Calculated properties

Ir(111) (clean surface), ordered monolayer of the phosphonic acid C12H27O3P (R-PO(OH)2 → RPO3* + H2, R = dodecyl), coverage 4.49 molecules nm⁻², 2 per surface cell by rev-vdW-DF2 => number of gauche bonds in the tails 0 per cell, mean number of bonds to the surface 3 per molecule, mean bond length from the molecule's O to the surface's Ir 2.06 Å
bare β-Ga2O3(010), ordered monolayer of the carboxylic acid C19H38O2 (R-COOH → RCOO* + H*, R = octadecyl, H* on a surface anion), 2.91 molecules per nm², 2 per cell by rev-vdW-DF2 => number of gauche bonds in the tails 0 per cell, mean number of bonds to the surface 2 per molecule, mean bond length from the molecule's O to the surface's Ga 2.02 Å